At the HSE level, Li₃NpS₄ (#47) (remark: doubtful: it includes the strain energy of another functional's geometry) shows a ΔE relative to the Fmmm configuration of 115.9 meV/atom.
According to LDA, ordered MnSe₀.₇₅S₀.₂₅ (#215) (remark: not the ground state) has a net magnetization of 2.35 μ_B/atom.
According to r²SCAN, Ac2O3 (P-3m1) (-2% biaxial strain in the (0001) plane) has a calculated energy gap of 4.05 eV.
According to r²SCAN, InGa₆Sb₅As₂ (#160) (biaxial ε∥ = -3%, (0001) plane) has a relative change in the (0001) interplanar spacing of 1.441 %.
According to GGA-PBEsol, ScTi3Bi2P2 (P-3m1) (P3m1 order with 2% unlike pairs) has an elastic Debye temperature θD of 322.8 K.
At the rVV10 level, TaVW₆S₁₂Se₄ (#44) shows a net magnetization of 0.07 μ_B/atom.
According to r²SCAN, Ru₆Co₆CuNi₃ (#42) has a formation energy from the elements of 0.14 eV atom⁻¹.
According to HSE, Ba₂PbTe₃ (#164) (biaxial ε∥ = -1%, (0001) plane) has an a of 4.811 Å, a c lattice constant of 12.01 Å, a density ρ of 5.962 g/cm³, a ⟨dNN⟩ of 3.399 Å, a d_min(Te–first shell) of 3.318 Å and a maximum first-shell Te–neighbour separation r_max of 3.480 Å.
At the r²SCAN level, In₅N₄P (#160) (uniaxial strain ε = +2% along [112̄0]) shows an atomic volume of 17.5 Å³ per atom.
At the HSE level, ordered CdSe₀.₁₂₅Te₀.₈₇₅ (#25) shows an atomic volume of 34.5 Å³ per atom.
According to vdW-DF-cx, SrFeN₂ (#64) (biaxial ε∥ = +0.75%, (100) plane) has a density of states within about 0.4 eV of the Fermi energy of 0.622 states/eV per atom.
According to LDA, URh₂Ge₂ (#139) (uniaxial strain ε = +2.4% along [100]) has a net magnetization of 0.00 μ_B/atom.
According to SCAN+rVV10, titanium tritelluride (#123) ((110) in-plane biaxial strain of +2%, no out-of-plane cell relaxation) has a calculated energy gap of 0.00 eV.
At the HSEsol level, MgSc₂O₄ (#64) shows a calculated direct band gap of 5.137 eV.
At the GGA-PBEsol level, Li₄MnNiGe₂S₈ (#38) shows an atomic volume of 19.3 Å³ per atom.
According to r2SCAN+D3(BJ)-ATM, Sc₃Ga₂Al₂N₇ (#160) has a calculated energy gap of 1.09 eV.
At the GGA-PBEsol level, Lu2AsTe (P3m1) shows a formation energy from the elements of -1.36 eV atom⁻¹.
According to HSE, WNiP (#189) (uniaxial strain ε = -1.2% along [0001]) has a density of states within about 0.2 eV of the Fermi energy of 0.565 states/eV per atom.
According to revTPSS, Au2SnSb (P4/mmm) (-0.8% uniaxial strain along [110]) has an atomic volume of 22.5 Å³ per atom.
At the HSE12 level, Zr₃TeS₅ (#157) shows a calculated direct band gap of 2.043 eV.
According to optPBE-vdW, TaMo₈ (#139) (biaxial ε∥ = +0.5%, (100) plane) has a density of states within about 0.2 eV of the Fermi energy of 0.581 states/eV per atom, an elastic strain energy of 1.080 meV/atom and a mean in-plane stress σ∥ (positive = tensile) of 2.361 GPa.
At the vdW-DF2 level, La₂NiCu (#11) (remark: doubtful: it includes the strain energy of another functional's geometry) shows a formation energy from the elements of -0.29 eV atom⁻¹.
According to GGA-PBEsol, EuCu₂Si₂ (#139) has a net magnetization of 1.34 μ_B/atom.
At the rev-vdW-DF2 level, CrSeSO₈ (#8) shows an optical reflectivity at a wavelength of 589 nm of 13.62 %, a refractive index at 589 nm of 2.160, an optical constant k at λ = 589 nm of 0.131, a refractive index at 193 nm of 1.680 and an optical constant k at λ = 193 nm of 0.722.
According to r²SCAN, Pt2SnGeSe2 (P21) (-1.5% biaxial strain in the (001) plane) has an atomic volume of 19.4 Å³ per atom.
According to BEEF-vdW, AlGeTaO₆ (#102) has a calculated energy gap of 2.25 eV.
At the MS2 level, Mg2Mn2S3Se (Cm) (+2% uniaxial strain along [001]) shows a net magnetization of 0.00 μ_B/atom.
According to HSE, barium aluminate (#182) (remark: doubtful) has a harmonic average of the effective mass of holes over crystal directions of 3.003 m_0.
At the PBE0 level, tetragonal CHN (I4mm) (at 1 GPa) shows a calculated energy gap of 9.11 eV.
At the vdW-DF-cx level, Sn₆NO (#148) shows a density of states within about 0.2 eV of the Fermi energy of 0.544 states/eV per atom.
At the r²SCAN level, Sn₇S₅SeTe (#160) (remark: doubtful: the gap is so narrow that the bands may be inverted) shows a me* of 0.15 m_0.
According to GGA-PBEsol, Ti₂Ag₂CoCuAl₂ (#115) has a formation energy from the elements of -0.21 eV atom⁻¹.